| formula | space group | case | functional | magnetic moment per atom [μB per atom] |
|---|---|---|---|---|
| trigonal NiB2O4F | P3_2, no. 145 | - | PBE+U | 0.2 |
| monoclinic MnPS3 | C2/m, no. 12 | under biaxial strain of -0.8% in the (001) plane | DFT (LDA) | 0.0 |